Computed values

compound; case; functional; remark; result
antiparallel bilayer of GaSe-type AlSe on SnS2 midway between AbC AccA and AbC BaaB stacking; stacking sequence read from the bottom up, capital letters denote anions, lattice-matched by strain; optB86b-vdW; "not checked against measurements; sensitive to the choice of valence shells"; "energy relative to AbC AccA stacking 18.40 meV per unit cell; vertical separation between the closest atomic planes of neighboring layers 3.228 Å"
adsorbate-free W(110); "surface W atom (bonded to 10 W, and to N of the adsorbate; 0.2 Å above the adsorbate-free surface's top heavy atom; one of 3 alike) beside intact adsorbed Hf(NEtMe)4, coverage 0.67 × 10¹⁴ cm⁻²"; r2SCAN+rVV10; -; "W-W bond length (min) 2.74 Å; longest W–W bond length 3.25 Å; W–N bond length to the adsorbate 2.36 Å"